DFT results

As1 B6 P2 Sb3 (space group P3m1), neutral Sb-site vacancy (site 1 of 3), 48-atom supercell, referenced to the pure elements; HSE06 (remark: doubtful: it includes the strain energy of another functional's geometry); E_f 5.00 eV
Ba5 Mg1(100) surface (space group C2/m), 20.5 Å slab; HSE06; electronic DOS in a window of about ±0.2 eV centered on the Fermi energy 1.327 states/eV per atom
Se10 Sn3 Ti2 (space group C2/m); HSE06+D3(BJ); calculated band gap 0.00 eV
ordered Hf1.5Zr0.5MoSi2 (space group Amm2); PBEsol; electronic DOS in a window of about ±0.4 eV centered on the Fermi energy 0.371 states/eV per atom; shear modulus (VRH average) 119.0 GPa; VRH Young's modulus 293.1 GPa; highest phonon frequency at q = 0 for the cell used in the calculation 462.3 cm⁻¹; mixing energy relative to Hf2MoSi2 and Zr2MoSi2 in the P4/mbm structure 0.175 meV atom⁻¹; Hill-averaged Poisson ratio 0.231
As2 Np1 (space group P4/nmm); r2SCAN; calculated band gap 0.00 eV
In6Al7 (space group R-3m); mBEEF (remark: doubtful: it includes the strain energy of another functional's geometry); formation energy from the elements 0.10 eV atom⁻¹
Mn1 Pt1 Se4 (space group P2/m); SCAN+rVV10; magnetic moment 0.51 μB per atom
YAgSnTe3 (space group P21/m), (110) surface, 7.6 Å film; LDA (remark: doubtful: it includes the strain energy of another functional's geometry); surface energy 0.46 J m⁻²
Ag2 Ge1 Rb2 S4 (space group C2/c); DD-RSH-CAM; calculated max. energy gap near E_F 4.053 eV; calculated energy of the lowest unoccupied state relative to the highest occupied state 4.053 eV
Au3 Sb2 (space group R-3m); PBEsol; V/N 21.9 Å3/atom
H3 Li1 Ni1 (space group Pm-3m), neutral Ni-site vacancy, 40-atom supercell, referenced to the pure elements; HSE06 (remark: doubtful: it includes the strain energy of another functional's geometry); E_f 0.61 eV
Cu1 Na1 P1 Rb1 (space group P21/m), neutral Cu-on-Na antisite, 32 atoms/cell; PBEsol; calculated max. energy gap near E_F 0.655 eV; calculated energy of the lowest unoccupied state relative to the highest occupied state 0.655 eV
Ge3 La1 Pt1(100) surface (space group I4mm), 9.0 Å slab; TM; calculated band gap 0.00 eV
ordered AlAs0.6Sb0.4 (space group R3m), neutral Al-on-Sb antisite (site 2 of 2), 40-atom supercell, referenced to the pure elements; mBEEF (remark: doubtful: it includes the strain energy of another functional's geometry); E_f 2.27 eV
In2 Mg1(010) surface (space group Cm), 6.7 Å slab; HSEsol (remark: doubtful: it includes the strain energy of another functional's geometry); surface energy 0.58 J m⁻²
Al1 N1 Nb1 Ti1(11-20) surface (space group P-6m2), 4.5 Å slab; r2SCAN+SOC; electronic DOS in a window of about ±0.2 eV centered on the Fermi energy 0.616 states/eV per atom
CaMg2S3 (space group Immm), (010) surface, 5.4 Å film; LDA (remark: doubtful: it includes the strain energy of another functional's geometry); surface energy 0.51 J m⁻²
delafossite CuGaO2 (space group R-3m), substitutional Nb on the Ga site, with 14.3% niobium; PBEsol (remark: doubtful: differences from other cells or methods may come from unequal k-meshes, smearings or other settings); largest single-site spin moment (m_max) 0.905 μB
Ag1 Au3 (space group Cmmm), neutral interstitial Ag, in the gold-rich limit, using a cell of 32 atoms; PBEsol; E_f 4.15 eV
Rb2ReBr6 (space group Fm-3m), neutral Re vacancy, 36-atom cell; r2SCAN (remark: not the ground state; doubtful); calculated max. energy gap near E_F 1.250 eV
Fe1 Ru1 Si1 (space group Cmcm); WC; electronic DOS in a window of about ±0.4 eV centered on the Fermi energy 0.851 states/eV per atom; spin polarization near the Fermi level -23.86 %; largest single-site spin moment (m_max) 2.024 μB
Li1 Nb1 O2(11-20) surface (space group R3m), 10.1 Å slab; PBEsol; surface energy 2.47 J m⁻²
Au1 Bi1 Ca1 (space group R-3m), neutral Au-on-Bi antisite, 24 atoms/cell; vdW-DF3-opt1; electronic DOS in a window of about ±0.4 eV centered on the Fermi energy 0.219 states/eV per atom
C3 Nb3 Ta2 Ti1 (space group R3), neutral Ta-site vacancy (site 2 of 2), 36 atoms/cell; PBEsol; electronic DOS in a window of about ±0.4 eV centered on the Fermi energy 0.617 states/eV per atom